DFT results

An O atom (bonded to 3 In and 1 Zn at 1.99 to 2.38 Å) in amorphous form of InGaZnO4 (defect-free quenched configuration #6) was studied in r²SCAN (remark: such values missed their lab check; a learned potential made the glass), where its C_Q (e²qQ/h) of ¹⁷O equals -2.98 MHz and its ηQ equals 0.34.